Computed values

compound, space group, theory, volume [Å³ per atom]
Ag2 Fr1 Rb1 Se1 Te1, C2/m, r2SCAN, 34
scheelite SrWO4, -, PBEsol, 14